{"formula": "V3Co4NiSi4", "sg": "No. 6", "xc": "PBE", "net spin moment [μ_B/atom]": 0.14}
{"formula": "CdPbO2", "case": "freestanding sheet, +1% biaxial strain in its plane", "xc": "HSE03", "computed minimum vertical band gap [eV]": 3.788}
{"formula": "TiCo", "sg": "P-6m2", "xc": "PBEsol", "atomic volume [Å³/atom]": 13.0}
{"formula": "Pt3NiCu8", "sg": "No. 47", "case": "+0.75% uniaxial strain along [100]", "xc": "MACE-MPA-0 (machine-learned potential)", "atomic volume [Å³/atom]": 12.9}
{"formula": "AlBSb2", "sg": "No. 51", "case": "at 1.5 GPa", "xc": "rev-vdW-DF2", "longest center-to-vertex distance in the Sb coordination polyhedron [Å]": 2.342, "relative change in volume ΔV/V0 [%]": -16.92}
{"formula": "scheelite LaNbO4", "case": "+3% biaxial strain in the (001) plane", "experiment": "unstrained LaNbO4 (monoclinic, C2/c): density = 5.906 g/cm³ (powder, X-ray density, XRD unit cell)", "xc": "PBEsol", "a [Å]": 5.534, "unit-cell edge length c [Å]": 11.23, "mass density [g/cc]": 5.714, "average nearest-neighbor distance [Å]": 1.975, "smallest first-neighbour distance of lanthanum [Å]": 2.474, "longest center-to-vertex distance in the La coordination polyhedron [Å]": 2.572}
{"formula": "InGaO3", "sg": "No. 8", "case": "+3% biaxial strain in the (100) plane", "experiment": "unstrained InGaO3 (β-Ga2O3 type, C2/m): band gap = 3.3 eV (approximate)", "xc": "AM05", "computed E_gap [eV]": 0.79}
{"formula": "CoAg", "sg": "No. 187", "case": "-3.6% uniaxial strain along [11-20]", "xc": "LDA", "mean transverse strain ε_trans [%]": 1.247}
{"formula": "FeIr", "sg": "No. 166", "case": "+3% biaxial strain in the (0001) plane, other dimensions held", "xc": "PBE", "net spin moment [μ_B/atom]": 0.00}
{"formula": "Nb5P6", "sg": "No. 193", "xc": "PET-OMat-S (machine-learned potential)", "remark": "without LO-TO splitting", "highest-frequency Γ mode without LO–TO splitting [cm⁻¹]": 397}
{"formula": "SnGeO2", "sg": "No. 129", "case": "+3% uniaxial strain along [110]", "xc": "GLLB-SC", "computed E_gap [eV]": 1.90}
{"formula": "BaPbSn2O6", "sg": "No. 38", "case": "-1% biaxial strain in the (001) plane", "xc": "HSE06", "computed E_gap [eV]": 2.85}